First-principles data

* Ge1 Pb3 Si4 Y6 (space group P1): r2SCAN meta-GGA density 6.636 g/cm³, mean distance to the nearest neighbour 2.706 Å, lattice constant a 5.954 Å, lattice constant b 7.681 Å, lattice constant c 8.449 Å, mean distance from Ge to its 9 nearest neighbours 3.095 Å
* Ag2 F10 Mg1 Zn3 (space group Cm): HSE06 hybrid DFT density 4.921 g/cm³, mean distance to the nearest neighbour 2.062 Å, lattice constant a 10.53 Å, lattice constant b 3.938 Å, lattice constant c 10.19 Å, β of the conventional cell 90.23 °
* Al1 As1 In3 P1 Sb2 (space group Amm2): r2SCAN meta-GGA density 5.078 g/cm³, mean distance to the nearest neighbour 2.610 Å, lattice constant a 4.346 Å, lattice constant b 8.769 Å, lattice constant c 12.37 Å, mean distance from Al to its 4 nearest neighbours 2.593 Å
* Ba1 Bi4 Ca1 Mg2 (space group Imma): r2SCAN meta-GGA density 6.772 g/cm³, mean distance to the nearest neighbour 3.151 Å, lattice constant a 6.548 Å, lattice constant b 6.550 Å, lattice constant c 24.29 Å, mean distance from Ba to its 12 nearest neighbours 3.751 Å
* Ag1 Co6 Cu1 (space group Pmm2): r2SCAN meta-GGA density 9.281 g/cm³, mean distance to the nearest neighbour 2.455 Å, lattice constant a 4.114 Å, lattice constant b 5.186 Å, lattice constant c 4.402 Å, mean distance from Ag to its 12 nearest neighbours 2.606 Å
* Cu2 Ni2 Pd1 Sc1 (space group Imm2): r2SCAN meta-GGA density 8.420 g/cm³, mean distance to the nearest neighbour 2.524 Å, lattice constant a 4.790 Å, lattice constant b 4.806 Å, lattice constant c 6.783 Å, mean distance from Ni to its 6 nearest neighbours 2.400 Å
* O8 Ru1 Ta1 Ti1 V1 (space group Imm2): DFT (PBEsol) density 6.670 g/cm³, lattice constant a 6.582 Å, lattice constant b 6.589 Å, lattice constant c 5.842 Å, mean distance from Ti to its 6 nearest neighbours 1.952 Å, mean distance from Ru to its 6 nearest neighbours 2.010 Å
* Nb8 Ni1 Pt3 (space group I4mm): r2SCAN meta-GGA density 11.41 g/cm³, mean distance to the nearest neighbour 2.723 Å, lattice constant a 4.693 Å, lattice constant c 18.34 Å, mean distance from Pt to its 14 nearest neighbours 2.945 Å, mean distance from Ni to its 14 nearest neighbours 2.936 Å
* Nb2 S4 Se2 W1 (space group Cm): r²SCAN+D3(BJ) density 6.017 g/cm³, mean distance to the nearest neighbour 2.455 Å, lattice constant a 15.84 Å, lattice constant b 3.364 Å, lattice constant c 7.261 Å, β of the conventional cell 110.7 °
* IrRh5Pt2Al8 (space group Fmmm): r2SCAN meta-GGA density 10.05 g/cm³, mean distance to the nearest neighbour 2.587 Å, mean distance from Rh to its 14 nearest neighbours 2.778 Å, mean distance from Ir to its 14 nearest neighbours 2.774 Å
* Al2 In3 Li1 S4 Se4 (space group P4̄): HSE06 hybrid DFT density 3.994 g/cm³, mean distance to the nearest neighbour 2.363 Å, lattice constant a 5.513 Å, lattice constant c 11.62 Å, mean distance from In to its 4 nearest neighbours 2.560 Å, mean distance from Al to its 4 nearest neighbours 2.335 Å
* Ag4 Mg1 Ni2 Pd2 (space group Immm): r2SCAN meta-GGA density 9.593 g/cm³, mean distance to the nearest neighbour 2.679 Å, lattice constant a 3.892 Å, lattice constant b 8.328 Å, lattice constant c 8.395 Å, mean distance from Pd to its 12 nearest neighbours 2.749 Å
* P1 Si1 Te2 Y4 (space group P2/m): r2SCAN meta-GGA density 5.202 g/cm³, mean distance to the nearest neighbour 2.922 Å, lattice constant a 7.245 Å, lattice constant b 4.182 Å, lattice constant c 7.460 Å, β of the conventional cell 108.9 °
* As1 Bi3 Li4 Mg4 (space group P4̄3m): DFT (PBEsol) density 4.781 g/cm³, mean distance to the nearest neighbour 2.791 Å, lattice constant a 6.598 Å, mean distance from As to its 8 nearest neighbours 2.767 Å, mean distance from Bi to its 8 nearest neighbours 2.888 Å
* C1 O1 Rb1 (space group Fmmm): HSE06 hybrid DFT density 3.309 g/cm³, mean distance to the nearest neighbour 1.777 Å, mean distance from Rb to its 9 nearest neighbours 3.041 Å
* Al2 As6 Ga3 In3 P2 (space group C2): r2SCAN meta-GGA density 4.821 g/cm³, mean distance to the nearest neighbour 2.467 Å, lattice constant a 8.180 Å, lattice constant b 23.01 Å, lattice constant c 5.777 Å, β of the conventional cell 134.8 °
* CuAgAl2STe3 (space group P1): r2SCAN meta-GGA density 5.039 g/cm³, mean distance to the nearest neighbour 2.448 Å, lattice constant a 5.991 Å, lattice constant b 6.032 Å, lattice constant c 7.156 Å, mean distance from Cu to its 4 nearest neighbours 2.543 Å
* Al1 Ni3 Te4 (space group I4̄2m): r2SCAN meta-GGA density 6.077 g/cm³, mean distance to the nearest neighbour 2.489 Å, lattice constant a 5.788 Å, lattice constant c 11.64 Å, mean distance from Ni to its 4 nearest neighbours 2.467 Å
* Ca2Ag2Te2ICl (space group C2/m): r²SCAN+D3(BJ) density 4.950 g/cm³, mean distance to the nearest neighbour 2.855 Å, lattice constant a 27.89 Å, lattice constant b 4.486 Å, lattice constant c 7.727 Å, β of the conventional cell 98.09 °
* Y2AlN3 (space group C2/m): HSE06 hybrid DFT density 5.382 g/cm³, mean distance to the nearest neighbour 2.198 Å, lattice constant a 16.86 Å, lattice constant b 3.238 Å, lattice constant c 5.844 Å, β of the conventional cell 107.3 °
* Au1 Cu7 (space group P6̄m2): r2SCAN meta-GGA density 10.78 g/cm³, mean distance to the nearest neighbour 2.552 Å, lattice constant a 5.202 Å, lattice constant c 4.218 Å, mean distance from Cu to its 12 nearest neighbours 2.593 Å, mean distance from Au to its 12 nearest neighbours 2.612 Å
* Ge2TeS6 (space group C2/m): r²SCAN+rVV10 density 3.990 g/cm³, mean distance to the nearest neighbour 2.432 Å, lattice constant a 15.38 Å, lattice constant b 3.529 Å, lattice constant c 7.369 Å, β of the conventional cell 104.5 °
* Ge4 Ni3 Pt1 Ti4 (space group P4̄3m): HSE06 hybrid DFT density 7.671 g/cm³, mean distance to the nearest neighbour 2.450 Å, lattice constant a 5.695 Å, mean distance from Pt to its 8 nearest neighbours 2.533 Å, mean distance from Ni to its 8 nearest neighbours 2.444 Å
* LuScTaNbO8 (space group P2): r2SCAN meta-GGA density 7.116 g/cm³, mean distance to the nearest neighbour 1.958 Å, lattice constant a 4.925 Å, lattice constant b 5.708 Å, lattice constant c 5.165 Å, β of the conventional cell 92.36 °
* Br1 Cl1 O2 Pb2 Sr1 (space group P1̄): r²SCAN+rVV10 density 6.236 g/cm³, mean distance to the nearest neighbour 2.486 Å, lattice constant a 7.016 Å, lattice constant b 7.018 Å, lattice constant c 7.849 Å, mean distance from Cl to its 2 nearest neighbours 2.881 Å
* Ir1 Pd1 Yb1 (space group Imma): r2SCAN meta-GGA density 14.79 g/cm³, lattice constant b 5.343 Å, lattice constant c 7.743 Å, mean distance from Pd to its 6 nearest neighbours 2.676 Å
* Cd4 Hg1 Se4 Te4 Zn3 (space group Cm): DFT (PBEsol) density 6.017 g/cm³, mean distance to the nearest neighbour 2.608 Å, lattice constant a 28.67 Å, lattice constant b 4.318 Å, lattice constant c 7.488 Å, β of the conventional cell 95.07 °
* Ca4 Mg1 Te5 (space group Immm): r2SCAN meta-GGA density 4.354 g/cm³, mean distance to the nearest neighbour 3.115 Å, lattice constant a 4.444 Å, lattice constant b 6.337 Å, lattice constant c 22.28 Å, mean distance from Te to its 6 nearest neighbours 3.155 Å
* Au2 Ba8 P2 S2 Se1 Te1 (space group Pm): HSE06 hybrid DFT density 5.162 g/cm³, mean distance to the nearest neighbour 3.246 Å, lattice constant a 8.105 Å, lattice constant b 4.688 Å, lattice constant c 15.72 Å, β of the conventional cell 100.6 °
* Nb2VC2 (space group P4/mbm): r2SCAN meta-GGA density 7.770 g/cm³, mean distance to the nearest neighbour 2.226 Å, lattice constant a 5.959 Å, lattice constant c 3.139 Å, mean distance from Nb to its 4 nearest neighbours 2.330 Å, mean distance from V to its 4 nearest neighbours 2.259 Å
* nickel(III) phosphate (space group I4₁md): r2SCAN meta-GGA density 4.999 g/cm³, mean distance to the nearest neighbour 1.675 Å, lattice constant a 6.140 Å, lattice constant c 5.416 Å, mean distance from P to its 6 nearest neighbours 1.749 Å
* SrCa2Zn8Ga (space group R-3m): DFT (PBEsol) density 5.696 g/cm³, mean distance to the nearest neighbour 2.756 Å, lattice constant a 5.462 Å, lattice constant c 25.74 Å, mean distance from Zn to its 6 nearest neighbours 2.670 Å, mean distance from Ga to its 6 nearest neighbours 2.719 Å